Simulation summary

PBEsol gives AgAlSSe (Cc, monoclinic) an ε_s of 9.0.
PBEsol gives ordered Mg0.5Cd0.5SnO3 (R3, rhombohedral) an ε_s of 11.6.
PBEsol predicts that ordered YCd0.5Mg0.25Zn0.25AsO (I-42m, tetragonal) (remark: doubtful) has an ε_s of 27.9.
PBEsol gives Mg6SSe5 (C2/m, monoclinic) an ε_s of 17.1.
r²SCAN+D3(BJ)-ATM gives BeCu2SiTe4 (I-42m) (remark: doubtful) an ε_s of 11.9.
PBEsol predicts that ordered InTe0.5S2.5 (P1, triclinic) has an ε_s of 16.1.
PBEsol predicts that ordered CuAl0.5In0.25Ga0.25O2 (C2/m, monoclinic) (remark: doubtful) has an ε_s of 10.0.
PBEsol predicts that Cs2I3BrF2 (I4mm) has an ε_s of 9.9.
PBEsol gives ordered CuI0.25Cl0.75 (P-43m, cubic) (remark: doubtful) an ε_s of 9.3.
PBEsol predicts that Ge3PO4F3 (P1, triclinic) has an ε_s of 12.5.
PBEsol gives RbNa2ReO4 (I-4, tetragonal) an ε_s of 8.3.
PBEsol gives ordered InGa0.5Al0.5O3 (R-3, rhombohedral) an ε_s of 23.2.